First-principles data

cubic AgLaMg₂ in F4̄3m | r2SCAN | D(E) averaged from about 0.2 eV below to about 0.2 eV above EF 0.516 states/eV per atom | Fermi velocity averaged over the Fermi surface 3.584 10⁵ m/s | VRH shear modulus G 20.11 GPa | Young's modulus (Voigt–Reuss–Hill average) 53.00 GPa | single-crystal elastic constant C11 69.23 GPa | single-crystal elastic constant C12 38.14 GPa
L21 GaIr₂Mn | PBEsol | D(E) averaged from about 0.2 eV below to about 0.2 eV above EF 0.634 states/eV per atom | Fermi velocity averaged over the Fermi surface 2.641 10⁵ m/s | spin polarization P close to the Fermi level 94.57 % | largest local spin magnetic moment μ_spin 3.375 μ_B
Nb2S in P4/nmm, +1% uniaxial strain along [110] | rev-vdW-DF2 | D(E) averaged from about 0.2 eV below to about 0.2 eV above EF 0.650 states/eV per atom | ΔE vs. the undeformed cell 1.095 meV atom⁻¹ | tension-positive uniaxial stress 2.210 GPa
tetragonal PtCoSi₄ in P4/mmm, at 3 gigapascals | WC | D(E) averaged from about 0.2 eV below to about 0.2 eV above EF 0.207 states/eV per atom
cubic Nb₃HfC₄ in Pm3̄m | OFR2 | D(E) averaged from about 0.2 eV below to about 0.2 eV above EF 0.320 states/eV per atom
BaCuSn3 in I4mm, -1% biaxial strain in the (100) plane | r2SCAN | D(E) averaged from about 0.2 eV below to about 0.2 eV above EF 0.244 states/eV per atom | ΔE vs. the undeformed cell 1.288 meV atom⁻¹ | average in-plane normal stress (+ tensile, − compressive) -0.691 GPa
cubic IrCuHf₂ in Fm3̄m | HSE06 | D(E) averaged from about 0.2 eV below to about 0.2 eV above EF 0.392 states/eV per atom
ScGa2 in P6/mmm | LDA | D(E) averaged from about 0.2 eV below to about 0.2 eV above EF 0.384 states/eV per atom | Fermi velocity averaged over the Fermi surface 5.694 10⁵ m/s
L12 CdPt₃, +1.6% biaxial strain in (001), no Poisson relaxation | r2SCAN+SOC | D(E) averaged from about 0.2 eV below to about 0.2 eV above EF 0.911 states/eV per atom | Fermi velocity averaged over the Fermi surface 3.746 10⁵ m/s | ΔE vs. the undeformed cell 10.92 meV atom⁻¹ | average in-plane normal stress (+ tensile, − compressive) 6.486 GPa
hexagonal ZrHfGeN in P6̄m2 | r2SCAN | D(E) averaged from about 0.2 eV below to about 0.2 eV above EF 0.360 states/eV per atom
BaNi2P2 in I4/mmm, at 4.5 GPa | PBEsol | D(E) averaged from about 0.2 eV below to about 0.2 eV above EF 0.726 states/eV per atom
trigonal ReSnS₃Se in P3m1 | HSE06+D3(BJ) | D(E) averaged from about 0.2 eV below to about 0.2 eV above EF 0.287 states/eV per atom
tetragonal GaZn₂Cu in P4/mmm | r2SCAN+SOC | D(E) averaged from about 0.2 eV below to about 0.2 eV above EF 0.287 states/eV per atom
tetragonal AlRh₂Mg in P4/mmm | r2SCAN | D(E) averaged from about 0.2 eV below to about 0.2 eV above EF 0.282 states/eV per atom | Fermi velocity averaged over the Fermi surface 7.746 10⁵ m/s | VRH shear modulus G 100.2 GPa | Young's modulus (Voigt–Reuss–Hill average) 252.2 GPa | single-crystal elastic constant C11 313.2 GPa | single-crystal elastic constant C12 98.66 GPa
tetragonal AgAuPdSr in I4̄m2, with the lattice vectors of CaPdAuAg | HSE06 | D(E) averaged from about 0.2 eV below to about 0.2 eV above EF 0.203 states/eV per atom | Fermi velocity averaged over the Fermi surface 10.08 10⁵ m/s
Ba5In in P4/mmm, +1.2% biaxial strain in the (100) plane | HSE12 | D(E) averaged from about 0.2 eV below to about 0.2 eV above EF 1.039 states/eV per atom | ΔE vs. the undeformed cell 1.351 meV atom⁻¹ | average in-plane normal stress (+ tensile, − compressive) 0.303 GPa